Simulation summary

DFT-PBEsol gives AlRu2Ti (110) (space group P4/mmm) (4.3 Å thick layer) a surface energy σ of 2.65 J/m^2.
DFT (LDA) predicts that the (110) surface of Mo6C5 (space group C2/m) (13.2 Å film) (remark: doubtful: it includes the strain energy of another functional's geometry) has a surface energy σ of 2.37 J/m^2.
PET-OMAD-S (machine-learned potential) gives AlIn2As3 (100) (space group I-4m2) (4.2 Å thick layer) a surface energy σ of 0.53 J/m^2.
PET-OMat-S (machine-learned potential) predicts that AlTi (010) (space group C2/m) (4.4 Å thick layer) has a surface energy σ of 1.78 J/m^2.
PET-MAD-S 1.6 (machine-learned potential) gives HgPt3 (111) (space group Pm-3m) (9.3 Å thick layer) a surface energy σ of 1.15 J/m^2.
DFT-PBEsol gives the (001) surface of B20 CoSi (space group P213) (4.4 Å film) a surface energy σ of 2.21 J/m^2.
DFT-PBE gives α-quartz SiO2 (0001) (9.1 Å thick layer) (remark: doubtful: it includes the strain energy of another functional's geometry) a surface energy σ of 2.27 J/m^2. In experiments on SiO2 (quartz, P3121), the mean surface energy is 0.78 J/m² (powder).
DFT-PBEsol gives the (0001) surface of C40 NbSi2 (space group P6222) (6.6 Å film) a surface energy σ of 2.51 J/m^2.
DFT-PBE gives CaSrPCl (110) (space group P4/mmm) (6.1 Å thick layer) (remark: doubtful: it includes the strain energy of another functional's geometry) a surface energy σ of 0.28 J/m^2.
DFT-PBE gives Cr2MoNbN2 (110) (space group P4mm) (4.2 Å thick layer) (remark: doubtful) a surface energy σ of 1.84 J/m^2.
optB88-vdW gives Ge2Sb2Te5 (010) (space group Cm) (6.0 Å thick layer) (remark: doubtful: it includes the strain energy of another functional's geometry) a surface energy σ of 0.24 J/m^2.
DFT-PBEsol predicts that TiN (001) (12.6 Å thick layer) has a surface energy σ of 1.47 J/m^2.
DFT-PBE gives ZnMg3O4 (11-20) (space group R-3m) (6.0 Å thick layer) (remark: doubtful: it includes the strain energy of another functional's geometry) a surface energy σ of 2.07 J/m^2.
DFT-PBE predicts that Hg2Cd3S4Se (11-20) (space group R3m) (6.4 Å thick layer) has a surface energy σ of 0.28 J/m^2.
PW91 gives hexagonal close-packed Ge (0001) (7.5 Å thick layer) (remark: doubtful: it includes the strain energy of another functional's geometry) a surface energy σ of 0.51 J/m^2. Measurements on Ge (Fd-3m) find a surface energy of 1.06 J/m² ({111} implied).
DFT-PBE gives the (10-10) surface of TaN (space group P-62m) (16.6 Å film) a surface energy σ of 2.66 J/m^2.
DFT-PBEsol gives Au2Mn (001) (space group I4/mmm) (4.3 Å thick layer) a surface energy σ of 1.49 J/m^2.
DFT-PBEsol predicts that hexagonal close-packed Lu (0001) (13.4 Å thick layer) has a surface energy σ of 1.30 J/m^2.
PET-OMat-S (machine-learned potential) predicts that MoWTa (010) (space group Fmm2) (9.2 Å thick layer) has a surface energy σ of 2.80 J/m^2.
revTPSS predicts that MgGaScO4 (11-20) (space group R3m) (8.3 Å thick layer) (remark: doubtful: it includes the strain energy of another functional's geometry) has a surface energy σ of 1.26 J/m^2.
LAK predicts that Li4NF (001) (space group I41/a) (4.9 Å thick layer) (remark: doubtful: it includes the strain energy of another functional's geometry) has a surface energy σ of 0.80 J/m^2.
MACE-MPA-0 (machine-learned potential) predicts that CsCl-type RhMg (110) (4.4 Å thick layer) has a surface energy σ of 1.39 J/m^2.
DFT (LDA) gives epsilon-InAu3 (100) (7.1 Å thick layer) (remark: doubtful: it includes the strain energy of another functional's geometry) a surface energy σ of 1.02 J/m^2.
DFT-PBE gives NiPtSi2 (010) (space group Pmc21) (11.7 Å thick layer) a surface energy σ of 1.96 J/m^2.